First-principles data

[HSE] RuCd2 (P4/mmm): energy of formation = 0.22 eV/atom
[GGA-PBEsol] PbOsBe (I4mm): energy of formation = 0.37 eV/atom
[HSE] Al2Pt4TiY (P-6m2) (remark: doubtful: it includes the strain energy of another functional's geometry): energy of formation = -1.21 eV/atom
[GGA-PBEsol] Mg4AgRb3Sb4 (I4mm): energy of formation = -0.43 eV/atom
[mBEEF] CoBiSe (Pmn21): energy of formation = -0.17 eV/atom
[MS-B86bl] SnAlMg4 (P4/mmm): energy of formation = -0.02 eV/atom
[GGA-PBEsol] SrCuPb (I41md): energy of formation = -0.25 eV/atom
[PET-OMat-S+D3(BJ) (machine-learned potential)] ordered In0.5Ga0.25Al0.25Sb0.25As0.75 (P1): energy of formation = -0.19 eV/atom
[HSE] LuY2ScO6 (P3m1): energy of formation = -3.62 eV/atom
[PET-MAD-S 1.6 (machine-learned potential)] BeSr2As2 (Cmc21): energy of formation = -1.08 eV/atom
[PET-OMAD-S (machine-learned potential)] HgCd2AsI3 (Pm): energy of formation = -0.43 eV/atom
[LDA] NiScMg (I4mm): energy of formation = -0.27 eV/atom
[OFR2] CdAuNi2 (P4/mmm): energy of formation = 0.05 eV/atom
[MACE-MPA-0 (machine-learned potential)] Al3Ag2Y (P6/mmm): energy of formation = -0.34 eV/atom
[vdW-DF] Al7Pd5 (I4mm) (remark: doubtful: it includes the strain energy of another functional's geometry): energy of formation = -0.58 eV/atom
[r²SCAN+SOC] GaRb2F5 (P4/mmm): energy of formation = -3.05 eV/atom
[HSE] SnIrRhHf (F-43m): energy of formation = -0.83 eV/atom
[r²SCAN-L] CdMg2TeO6 (R3): energy of formation = -1.93 eV/atom
[GGA-PBEsol] InGa3AsBi3 (R3m): energy of formation = 0.03 eV/atom
[r²SCAN] NiPd3Zn4As4 (P-43m): energy of formation = -0.30 eV/atom
[HSE] Co2ZrLaSi2 (P-3m1): energy of formation = -0.51 eV/atom
[PET-OMAD-S (machine-learned potential)] Ba3As2 (P-3m1): energy of formation = -1.06 eV/atom
[LDA] Ti6Si2P (P-62m) (remark: doubtful: it includes the strain energy of another functional's geometry): energy of formation = -0.92 eV/atom
[mBEEF] BaCo2O6 (P-31m): energy of formation = -1.48 eV/atom
[GGA-PBEsol] Mg2Ge2P3Bi (C2): energy of formation = -0.17 eV/atom
[r²SCAN] GaB4As4Sb (Imm2): energy of formation = 0.03 eV/atom
[PET-OMat-S (machine-learned potential)] VSi4C5 (P3m1): energy of formation = -0.12 eV/atom
[r²SCAN] Zn2BeSeTeS (Cm): energy of formation = -0.76 eV/atom
[mBEEF] ordered Mg0.2Zn0.8Se0.8Te0.2 (Imm2): energy of formation = -0.81 eV/atom
[rev-vdW-DF2] TlTeS (P1): energy of formation = -0.25 eV/atom
[HSE] Mo3Rh5 (Amm2): energy of formation = -0.26 eV/atom
[r²SCAN] Ti3Cr2Si2C7 (R3m): energy of formation = -0.09 eV/atom